DFT results

Task: estimate the DFT-r2SCAN result for a gallium substitutional on zinc (11-fold site) in Ir2AuZn4 (space group Cmmm, no. 65) (1 out of 16).
Answer: density of states within about 0.4 eV of the Fermi level 0.258 states/eV per atom

Q: What does DFT-HSE06 give for a neutral vacancy on the sulfur sublattice in ordered SrS0.25Se0.75 (space group P2/c, no. 13) (supercell size: 32 atoms)?
A: The theoretical widest gap near the Fermi level is 2.119 eV and the theoretical gap between filled and empty levels is 0.700 eV.

Q: What does DFT (LDA) give for the MgMnSi(100) surface (space group P4/nmm, no. 129) (3.8 Å thick film) (remark: doubtful: it includes the strain energy of another functional's geometry)?
A: The surface energy is 1.7 J/m².

Task: estimate the mBEEF result for CaAuP (space group P63/mmc).
Answer: theoretical band gap 0.0 eV

Task: estimate the r2SCAN+D3(BJ) result for the SrCa2Te3(001) surface (space group Immm, no. 71) (13.6 Å thick film).
Answer: surface energy 0.8 J/m²

Task: estimate the r2SCAN+D3(BJ)-ATM result for a neutral K vacancy (site 3 of 3) in K3NaZn2Sn2 (space group Pm) (32-atom cell, from the pure elements).
Answer: defect formation energy 1.3 eV

Q: What does DFT-PBEsol give for a neutral cobalt antisite on the molybdenum site in MoIrCo2 (space group P4/mmm, no. 123) (pure-element reservoirs, 32-atom supercell)?
A: The defect formation energy is 0.7 eV.

Task: estimate the MS-PBEl result for a nanosheet of TaNbAgS4 (space group P3m1, no. 156) (N = 2 layers) (remark: doubtful).
Answer: work function 5.8 eV

Task: estimate the DFT-HSE06 result for the (110) surface of GaAl2As3 (space group Cmc21) (12.0 Å film).
Answer: surface energy 0.7 J/m²

Q: What does DFT-HSE06 give for the MoPtPdNi(110) surface (space group P4mm, no. 99) (5.7 Å thick film)?
A: The work function is 4.8 eV.

Task: estimate the DFT-r2SCAN result for a selenium substitutional on arsenic in CoAsTe (space group P2_13, no. 198) (1 out of 16).
Answer: lattice constant a 5.994 Å, mean distance from the doped site to its 4 nearest neighbours 2.486 Å and change in volume per atom 0.267 %

Q: What does DFT-HSE06 give for the (110) surface of CaTi2WO8 (space group C2/m) (14.1 Å film)?
A: The mean distance to the nearest neighbour is 1.850 Å, the distance between the film's outermost nuclei is 12.87 Å and the shortest distance between two atoms is 1.669 Å.